{"formula": "Sc2Mn3RuSi4", "sg": "#21", "xc": "MACE-MPA-0 (machine-learned potential)", "formation energy [eV/atom]": -0.65}
{"formula": "Ta4Pd3Pt3", "sg": "#65", "xc": "rev-vdW-DF2", "remark": "doubtful: it includes the strain energy of another functional's geometry", "mixing energy relative to Ta2Pd3 and Ta2Pt3 in the I4/mmm structure [meV atom⁻¹]": -9.212}
{"formula": "GeZr2O6", "sg": "#8", "case": "constrained to the HfZr2O6 lattice", "xc": "DFT (PBEsol)", "min. optical phonon freq. at Γ (imag. as negative) [1/cm]": -106.5, "average high-frequency dielectric constant": 4.814, "directionally averaged long-wavelength refractive index": 2.194}
{"formula": "Nb5In", "sg": "P-62m", "xc": "DFT (r2SCAN)", "formation energy [eV/atom]": 0.19}
{"formula": "Zr2PdN", "sg": "P63/mmc", "xc": "DFT (r2SCAN)", "DOS near E_F (about ±0.2 eV) [states/eV per atom]": 0.791}
{"formula": "BaSr3Te4", "sg": "#65", "xc": "DFT (r2SCAN)", "ρ_calc [g cm⁻³]": 4.811, "average distance from each atom to its closest neighbor [Å]": 3.370, "unit-cell edge length a [Å]": 9.618, "b-axis length [Å]": 13.60, "length of lattice vector c [Å]": 4.807, "mean distance d_avg of the 6 nearest atoms from the Sr site [Å]": 3.380}
{"formula": "Mg2STe", "sg": "#122", "xc": "DFT (r2SCAN)", "formation energy [eV/atom]": -1.33}
{"formula": "gallium niobate (GaNbO4)", "sg": "#12", "xc": "HSE06+BSE", "binding energy E_b of the lowest-energy direct exciton [eV]": 1.017, "energy of the first bright exciton [eV]": 4.676, "n at 589 nm including e–h interaction": 2.153}
{"formula": "MgFePt2", "sg": "#123", "case": "ε_biax = +1% in the (001) plane", "xc": "EAM (force field)", "remark": "doubtful: it relaxed to a cell whose proportions differ from the given one's by over 8%; without LO-TO splitting", "top zone-centre optical mode [1/cm]": 259}
{"formula": "MnSiO3", "sg": "R-3", "case": "on the lattice of MnGeO3", "xc": "hybrid DFT (HSE06)", "calculated energy band gap [eV]": 4.58}
{"formula": "BaSrAg4Ge2Si2", "sg": "#38", "case": "ε_biax = +4.5% in the (001) plane", "xc": "hybrid DFT (HSE06)", "DOS near E_F (about ±0.2 eV) [states/eV per atom]": 0.323, "mean in-plane stress σ_∥ (positive = tensile) [GPa]": 3.920}
{"formula": "GaAlNAs", "sg": "#115", "case": "constrained to the GaAlNP lattice", "xc": "DFT (PBEsol)", "min. optical phonon freq. at Γ (imag. as negative) [1/cm]": 64.16}
{"formula": "MoSi2-type Ti2Pd", "sg": "#139", "xc": "PET-OMat-S (machine-learned potential)", "remark": "without LO-TO splitting", "top zone-centre optical mode [1/cm]": 310}
{"formula": "NaMgPO4", "sg": "I-4", "case": "at 20 GPa", "xc": "hybrid DFT (HSE06)", "min. optical phonon freq. at Γ (imag. as negative) [1/cm]": 139.2}
{"formula": "NbFe4Au", "sg": "F-43m", "case": "on the lattice of ZrFe4Au", "xc": "MACE-MPA-0 (machine-learned potential)", "remark": "without LO-TO splitting", "top zone-centre optical mode [1/cm]": 200}
{"formula": "CdTl4P4S", "sg": "#160", "xc": "DFT (r2SCAN)", "min. optical phonon freq. at Γ (imag. as negative) [1/cm]": 25.28}